First-principles data

Within LC-ωPBE-D3(BJ)/SMD//B3LYP-D4, Si-O hydrolysis of Si(OH)3-OSn(OH)3(aq) by H2O (Sn silicate cluster) (competing associative path, not the lowest found, 3 extra explicit waters, pure water) (remark: this method missed its lab check; the metal has fewer neighbors than in many solids, so may react far more easily than its film; the metal may hold too few waters; forms with a further bridge, which can be much lower, were left out) is found to have a free energy of activation ΔG_act (25 °C, max. rise from reactants or any prior minimum) of 63.3 kJ/mol. Within LC-ωPBE-D3(BJ)/SMD//B3LYP-D4, the breaking of the Si-O bond in a cluster model of SiO2, Si(OSiH3)F2-OSiH3, on reaction with HF2⁻ in the aqueous phase (etchant conc. 1 M, 3 added explicit waters, 2nd alternate to the lowest path located, associative type) (remark: this method missed its lab check) is found to have a free energy of activation ΔG_act (25 °C, max. rise from reactants or any prior minimum) of 37.9 kJ/mol. the HF-assisted Si(NH2)2(OH)-NHSiH3 + H2O reaction (aqueous Si–N cleavage, silicon nitride cluster model) (extra explicit waters: 3, etchant: 1 M, mechanism: associative) was studied in PBE0-D3(BJ)/SMD//B3LYP-D4 (remark: this method missed its lab check; probably overstates the barrier, as another protonated group would leave first; ωB97M-V's Si-N barriers are far below those from measured etch rates), where its largest free energy barrier at 25 °C measured from the reactants or any preceding on- or off-pathway minimum equals 49.7 kJ/mol and its log₁₀(k_TST/s⁻¹) per bond (25 °C, [etchant] = 1 M) equals 4.1. Within LC-ωPBE-D3(BJ)/SMD//B3LYP-D4, HF-induced Si–C bond scission in Si(CH3)3–CH3 (low-k OSG cluster model) in water (3 additional explicit water molecules, 1 M etchant, direct pathway without adduct formation) (remark: this method missed its lab check) is found to have a free energy of activation ΔG_act (25 °C, max. rise from reactants or any prior minimum) of 160.5 kJ/mol and a log₁₀(k_TST/s⁻¹) per bond (25 °C, [etchant] = 1 M) of -15.3.